SrCu2Sb2 [C2/m] was studied in DFT (r2SCAN), where its absorption of a small sphere in water (400 to 700 nm) equals 13 μm²/μm³ and its absorption of a small sphere in water (700 to 1350 nm) equals 3.2 μm²/μm³. Within DFT (r2SCAN), tetragonal ZrTaRu2 [P4/mmm, #123] is found to have a magnetisation of 0.065 T and a spin polarisation at Fermi level of 48 %. Within r²SCAN+SOC, Ba2SrBi2 [Cmc21] is found to have a valence spin splitting of 7 meV, a valence spin splitting coefficient α of 0.27 eV Å, a conduction spin splitting of 0.00 meV and a conduction spin splitting coefficient α of 0.20 eV Å. monoclinic CrPd2Pt8 [C2/m, #12] was studied in DFT (r2SCAN), where its volume equals 15.0 Å³/atom. Within DFT (r2SCAN), Ba8NiAu3 [C222] is found to have an elastic constant (C44) of 6.8 GPa, an elastic constant (C55) of 9.3 GPa and an elastic constant (C66) of 6.8 GPa. Within r²SCAN+rVV10, CsK2InBr6 [R3] is found to have a nearest neighbours (In–Br) of 2.70 Å, a nearest neighbours (K–Br) of 3.18 Å and a nearest neighbours (Cs–Br) of 3.43 Å. Within DFT (r2SCAN), orthorhombic Ba3(CO3)Cl4 [Pnma, #62] is found to have a mean Bader charge (Ba) of 1.64 e, a mean Bader charge (C) of 2.33 e, a mean Bader charge (O) of -1.33 e and a mean Bader charge (Cl) of -0.82 e. trigonal Rb3Ag2NiCl8 [P-3m1, #164] was studied in r²SCAN+U+rVV10, where its plasma frequency equals 0.77 eV, its rms Fermi velocity equals 1.94 ×10⁵ m/s, its resistivity times mean free path equals 173 ×10⁻¹⁶ Ω m², its lowest plasma frequency equals 0.18 eV, its highest plasma frequency equals 0.94 eV and its resistivity times mean free path along best axis equals 118 ×10⁻¹⁶ Ω m².